Computed values

Formula  Symmetry  Theory  Remark  Formation energy referenced to the Fdd2 phases of SnSe₂ and HfSe₂ [meV/atom]
Hf₅Se₁₂Sn  F222, no. 22  DFT-PBEsol  doubtful: the cell and its end members may not have kept one structure  28.71